monoclinic HfO$_{2}$, $\mathrm{Sn_{Hf}}$–$\mathrm{N_{O}}$ complex, charge +2, spin 1/2, on the O site with 3 Hf at a mean 2.08 Å, about C1 symmetry, nucleus: Hf with 7 O at 2.03 to 2.25 Å, 3.08 Å from the atom with the most spin
functional: DFT-HSE06
remark: the isotropic part lacks core polarization
principal ¹⁷⁷Hf hyperfine value (smallest in size): 22.9 MHz
principal ¹⁷⁷Hf hyperfine value (middle in size): 23.2 MHz
principal ¹⁷⁷Hf hyperfine value (largest in size): 31.0 MHz

HfZrO$_{4}$ (Pc, monoclinic), $\mathrm{N_{O}}$–$\mathrm{Mg_{Hf}}$ complex, polar orthorhombic phase, Hf and Zr in alternate (001) planes, charge +2, spin 1/2, on the O site with 2 Hf and 1 Zr at a mean 2.11 Å, about C1 symmetry, nucleus: Hf with 6 O at 2.06 to 2.24 Å and 1 N at 2.31 Å, 2.31 Å from the atom with the most spin
functional: DFT-HSE06
remark: the isotropic part lacks core polarization
principal ¹⁷⁷Hf hyperfine value (smallest in size): -6.47 MHz
principal ¹⁷⁷Hf hyperfine value (middle in size): -8.63 MHz
principal ¹⁷⁷Hf hyperfine value (largest in size): -9.88 MHz

hexagonal La$_{2}$O$_{3}$, $\mathrm{v_{La}}$–$\mathrm{Hf_{La}}$ complex, charge -3, spin 1/2, about C1 symmetry, nucleus: Hf with 5 O at 1.99 to 2.13 Å, part of the defect, 4.05 Å from the atom with the most spin
functional: DFT-HSE06
remark: not fully relaxed; probably depends on the cell's size; the isotropic part lacks core polarization
principal ¹⁷⁷Hf hyperfine value (smallest in size): 22.1 MHz
principal ¹⁷⁷Hf hyperfine value (middle in size): 22.3 MHz
principal ¹⁷⁷Hf hyperfine value (largest in size): 22.7 MHz